{"compound": "IrZn8 (100)", "space_group": "I4/mmm", "system": "12.2 Å slab", "method": "PET-MAD-S 1.6 (machine-learned potential)", "surface energy σ [J/m2]": 0.97}
{"compound": "NbRh", "space_group": "Pmma", "system": "(110) surface, 7.8 Å film", "method": "HSE06", "remark": "doubtful: it includes the strain energy of another functional's geometry", "surface energy σ [J/m2]": 2.59}